Computed values

| Compound | Case | Theory | Shortest bond from adsorbate Al to surface Cu [Å] | Shortest bond from adsorbate Al to surface Al [Å] | Shortest bond from adsorbate N to surface Al [Å] | Al-C bond length within the adsorbate [Å] | Longest C-C bond length within the adsorbate [Å] | Longest Al-N bond length within the adsorbate [Å] |
|---|---|---|---|---|---|---|---|---|
| Al(iPr-amd)I adsorbed on Al/Cu-terminated θ-CuAl2(101) | iPr-amd: N,N'-diisopropylacetamidinate | rev-vdW-DF2 | 2.34 | 2.93 | 2.11 | 2.44 | 1.53 | 2.06 |